Calculated properties

Q: What does PET-OMat-S (machine-learned potential) give for In2ZnMg3P2N8 (space group P1, no. 1) (remark: without LO-TO splitting)?
A: The highest optical phonon frequency at Γ is 880 cm⁻¹.

Q: What does rVV10 give for Zr2S2SeTe (space group Pm)?
A: The formation energy from the elements is -1.22 eV/atom.

Task: estimate the HSE06+D3(BJ) result for Ga2TeSe (space group P-3m1, no. 164) (remark: doubtful: it includes the strain energy of another functional's geometry).
Answer: formation energy from the elements -0.50 eV/atom

Q: What does MACE-MPA-0+D3(BJ) (machine-learned potential) give for NaHg2GaS4 (sodium mercury gallium sulfide) (space group I-42m, no. 121) ((001) biaxial strain, ε = +2.25%) (remark: doubtful: it relaxed to a cell whose proportions differ from the given one's by over 8%)?
A: The volume per atom is 24.1 Å³/atom.

Q: What does HSE06 give for MgCuZn4O6 (magnesium copper zinc oxide) (space group P3, no. 143) (remark: doubtful: it includes the strain energy of another functional's geometry)?
A: The formation energy from the elements is -1.56 eV/atom.

Q: What does MACE-MPA-0 (machine-learned potential) give for Nb3Co2Cu intermetallic (space group P4/mmm, no. 123)?
A: The incompressibility is 163 GPa.

Q: What does mBEEF give for Y2Co4Si3P (space group P4mm) (remark: doubtful: it includes the strain energy of another functional's geometry)?
A: The formation energy from the elements is -0.85 eV/atom.

Task: estimate the SevenNet-l3i5 (machine-learned potential) result for HfV2NiSi2 (hafnium vanadium nickel silicide) (space group R-3m, no. 166) (remark: doubtful: it relaxed to a cell whose proportions differ from the given one's by over 8%).
Answer: formation energy from the elements -0.11 eV/atom

Task: estimate the HISS+SOC result for C12Cl8N4S2 (space group C2/m, no. 12).
Answer: calculated minimum direct band gap 1.424 eV

Q: What does HSE06 give for BaBi2Al2O7 (barium bismuth aluminum oxide) (space group R32, no. 155)?
A: The volume per atom is 17.8 Å³/atom.

Q: What does r2SCAN give for TiFeN (space group P4/nmm) (spins up-up-down-down) (remark: doubtful)?
A: The total energy with respect to the ferromagnetically initialised state is 303.1 meV per Fe atom.

Q: What does PBEsol+SOC give for CuGe2O5 (space group P-1, no. 2)?
A: The magnetization M is 0.12 μ_B/atom.

Q: What does rSCAN give for IrIn2BiO8 (iridium indium bismuth oxide) (space group Cmmm, no. 65)?
A: The magnetization M is 0.17 μ_B/atom.

Task: estimate the r2SCAN result for WVO4 (tungsten vanadium oxide) (space group I41md, no. 109).
Answer: cell parameter a 6.690 Å, cell parameter along the c axis 5.611 Å, density 7.902 g cm⁻³, ⟨dNN⟩ 1.930 Å, min. V–1NN distance 1.882 Å and longest V bond length in the first coordination shell 2.124 Å

Task: estimate the PBEsol result for GeSi2 (space group Cmcm).
Answer: formation energy from the elements 0.35 eV/atom

Q: What does LDA (VWN) give for PuIn3 intermetallic (space group Pm-3m, no. 221)?
A: The density of states within about 0.4 eV of the Fermi energy is 1.605 states/eV per atom and the highest spin magnetic moment among all atomic sites is 5.132 Bohr magnetons.

Q: What does r2SCAN give for Cs2LaYO4 (space group P2/m)?
A: The photon energy at which the absorption coefficient reaches 10 μm⁻¹ is 5.120 eV, the reflectivity at 589 nm is 11.43 %, the RI at 589 nm is 2.022, the Im(ñ) at 589 nm is 0.000, the RI at 193 nm is 2.457 and the Im(ñ) at 193 nm is 0.826.

Q: What does HSEsol give for TaCu2 intermetallic (space group I4/mmm, no. 139)?
A: The lowest ω_opt(Γ) (< 0 if imaginary) is 142.0 cm⁻¹.

Q: What does HSE06 give for Ag2HfWO6 (silver hafnium tungsten oxide) (space group Fm-3m, no. 225)?
A: The calculated band-gap energy is 3.09 eV.

Task: estimate the r2SCAN result for SrAsP (space group Pna21).
Answer: volume per atom 29.4 Å³/atom

Q: What does r2SCAN give for BaNiF6 (barium nickel fluoride) (space group R-3m, no. 166)?
A: The formation energy from the elements is -2.76 eV/atom.

Task: estimate the optB88-vdW result for HgCu2SiO4 (space group Pmn21, no. 31) (ε_[010] = -2.25%, uniaxial).
Answer: E(ε) − E(0) 1.219 meV/atom and stress along the uniaxial loading direction (positive for tension) -1.300 GPa

Q: What does HSE06+D3(BJ) give for C22H12O4 (space group P-1)?
A: The calculated band-gap energy is 2.86 eV.

Q: What does r2SCAN give for WMo6 intermetallic (space group C2/m, no. 12) ((001) biaxial strain, ε = +1.6%)?
A: The longest W bond length in the first coordination shell is 2.773 Å and the strain perpendicular to the (001) plane is -1.475 %.

Task: estimate the HSE12s result for CaTiN2 (calcium titanium nitride) (space group I41/amd, no. 141) (remark: doubtful).
Answer: calculated minimum direct band gap 0.515 eV

Q: What does rSCAN give for CdCu2SiSe4 (space group I-42m, no. 121) (remark: doubtful: it includes the strain energy of another functional's geometry)?
A: The formation energy from the elements is -0.47 eV/atom.

Task: estimate the HSE06+D3(BJ) result for C28H15N5 (space group P-1, no. 2) (1 GPa) (remark: doubtful).
Answer: calculated band-gap energy 0.38 eV

Task: estimate the r2SCAN result for Rb2CaHgF6 (rubidium calcium mercury fluoride) (space group Fm-3m, no. 225).
Answer: formation energy from the elements -2.95 eV/atom

Q: What does r2SCAN give for Mn2Fe3Ni2 (space group I4mm) (-2% biaxial strain in the (110) plane) (remark: doubtful)?
A: The spin polarisation near the Fermi level is -9.81 % and the highest spin magnetic moment among all atomic sites is 2.976 Bohr magnetons.

Task: estimate the r2SCAN result for Co3Ru2 (space group P4/mmm).
Answer: polycrystalline transverse sound velocity 3.177 km s⁻¹ and θD from elastic constants 460.6 K

Q: What does PBEsol give for VTaMoIr (space group F-43m)?
A: The formation energy from the elements is -0.33 eV/atom.

Q: What does r2SCAN give for Cd2PtO4 (cadmium platinum oxide) (space group Cmmm, no. 65) (cell parameters taken from Ca2PtO4)?
A: The θD from elastic constants is 327.4 K.